Computed values

Within DFT-r2SCAN, C on Si's site next to a vacancy of Si in diamond cubic Si [Fd-3m] (charge +1, C3v symmetry, local vibrational mode: the only one, 2-fold degenerate) is found to have a harmonic wavenumber of 719 cm-1, a harmonic wavenumber (64-site cell, one k-point) of 711 cm-1 and a harmonic wavenumber (¹³C in place of ¹²C at the defect's C) of 696 cm-1.